Simulation summary

When Lu2Si2O7 (lutetium pyrosilicate) (P4_32_12) is calculated with r²SCAN, the net magnetic moment is 0.00 μB per atom.
We ran r²SCAN on CuLiO (I4/mmm) and found that its net magnetic moment is 0.00 μB per atom.
When Al2Cu2CaLi (Cmmm) is calculated with GGA-PBEsol, the net magnetic moment is 0.00 μB per atom.
When Ni3Sr4O10 (Cmce) is calculated with r²SCAN, the net magnetic moment is 0.00 μB per atom.
We ran r²SCAN on RhBO3 (P2_1/m) and found that its net magnetic moment is 0.00 μB per atom.
We ran r²SCAN on Ag2CrO2 (P-3m1) and found that its net magnetic moment is 0.55 μB per atom.
When RuZn3H (Imma) is calculated with r²SCAN, the net magnetic moment is 0.00 μB per atom.
We ran r²SCAN on ZrMo2O8 (zirconium molybdate) (P4/nnc) and found that its net magnetic moment is 0.00 μB per atom.
When TaZrScKN4 (R3m) is calculated with r²SCAN, the net magnetic moment is 0.00 μB per atom.
When Fe6Mn2GeAs7 (Pm) is calculated with r²SCAN, the net magnetic moment is 0.00 μB per atom.
We ran r²SCAN on Al2DySmO6 (Pmn2_1) (remark: 4f moments left out) and found that its net magnetic moment is 0.00 μB per atom.
We ran r2SCAN+rVV10 on Al3In3SiS8 (P4_222) and found that its net magnetic moment is 0.00 μB per atom.